Calculated properties

4H-SiC, Ga at the Si position complexed with Cl at the C position, 4H polytype, charge +1, spin 1/2, on the hexagonal site of C and the hexagonal site of Si, about Cs symmetry, nucleus: C with 4 Si at 1.88 to 1.90 Å, 4.39 Å from the atom with the most spin by HSE06 -> smallest-magnitude principal component of the carbon-13 HFC tensor 18.2 MHz, A(¹³C) principal value (second largest in magnitude) 18.2 MHz, principal ¹³C hyperfine coupling constant of largest magnitude 23.4 MHz, core-polarization correction to the ¹³C Fermi-contact hyperfine coupling -1.42 MHz